iron boride FeB [Cmcm], zirconium replacing iron (Zr_Fe), 1 in 12; r2SCAN; DOS within ~0.4 eV of EF: 0.475 states/eV per atom; spin polarisation in the vicinity of the Fermi level: -29.70 %; net μ_spin per cell: 22.46 μB; maximum local spin moment: 2.209 μB
Cs2TcF6 [P-3m1], neutral F vacancy, 27-atom cell; LDA; DOS within ~0.4 eV of EF: 0.973 states/eV per atom